Computed values

HSE gives Bi2O4SeTh in P4/mmm a calculated direct band gap of 1.49 eV, a calculated E_gap with SO coupling of 0.43 eV and a calculated direct band gap with SOC of 1.01 eV.
HSE gives RaCN2 in R-3m a calculated direct band gap of 4.65 eV, a calculated E_gap with SO coupling of 3.45 eV and a calculated direct band gap with SOC of 4.65 eV.
HSE predicts that BiCa2K2P in P4mm has a calculated direct band gap of 1.73 eV, a calculated E_gap with SO coupling of 1.26 eV and a calculated direct band gap with SOC of 1.26 eV.
HSE gives NaHoSe2 in R-3m (remark: 4f levels left out) a calculated direct band gap of 3.71 eV.